DFT results

With DFT-LDA, we obtain for the WMo₂ (0 0 1) surface (Fmmm, #69) (slab thickness = 20.0 Å) a D(E) averaged from about 0.2 eV below to about 0.2 eV above E_F of 0.724 states/eV per atom. With r2SCAN meta-GGA, we obtain for Si5C4Ge (Cm) a D(E) averaged from about 0.4 eV below to about 0.4 eV above E_F of 0.091 states/eV per atom. Calculations on CoIrSi₂ (Pmn2₁, #31) with DFT (PBEsol) yield a D(E) averaged from about 0.4 eV below to about 0.4 eV above E_F of 0.417 states/eV per atom and an energy relative to the composition-weighted average of IrSi and CoSi in their Pnma forms of 15.78 meV/atom. With DFT (PBEsol), we obtain for the (001) surface of rammelsbergite (NiAs2) (Pnnm) (5.4 Å film) a workfunction of 4.9 eV.